First-principles data

Calculations on TaW (space group Cmmm) (uniaxial [100] strain of +3%) with DFT (r2SCAN) yield a density of electronic states g(E) within roughly 0.2 eV on either side of the Fermi level of 0.697 states/eV per atom, an average Fermi velocity of 6.601 10⁵ m/s, a ΔE vs. the undeformed cell of 10.44 meV per atom and a uniaxial tensile stress (negative in compression) of 6.870 GPa.
With DFT (r2SCAN), we obtain for Mn₃S₂Te (space group P3m1) (remark: not the ground state) a density of electronic states g(E) within roughly 0.2 eV on either side of the Fermi level of 0.162 states/eV per atom, a spin polarisation of the electronic states near the Fermi level of -40.87 % and a largest single-site spin moment (m_max) of 4.344 μB.